Ba2GeSe4 (P2_1/m)
functional: r2SCAN meta-GGA
shortest center-to-vertex distance in the Ge coordination polyhedron: 2.343 Å
longest Ge bond length in the first coordination shell: 2.363 Å

Ti4Si3Ge (P2/m)
functional: r2SCAN meta-GGA
shortest center-to-vertex distance in the Ge coordination polyhedron: 2.664 Å
longest Ge bond length in the first coordination shell: 2.978 Å